First-principles data

At the ωB97M-V/SMD//B3LYP-D4 with no outer waters level, aqueous [Sb(OH)6]⁻ (octahedral, singlet) shows a lowest Wiberg bond order from Sb to hydroxide of 0.56 and a highest Wiberg bond order from Sb to hydroxide of 0.57.
According to ωB97M-V/SMD//B3LYP-D4 with no outer waters, the [Sb(OH)5(H2O)] species in an aqueous medium (octahedral, singlet) has a lowest Wiberg bond order from Sb to hydroxide of 0.60, a highest Wiberg bond order from Sb to hydroxide of 0.62 and a Wiberg bond order from Sb to water of 0.26.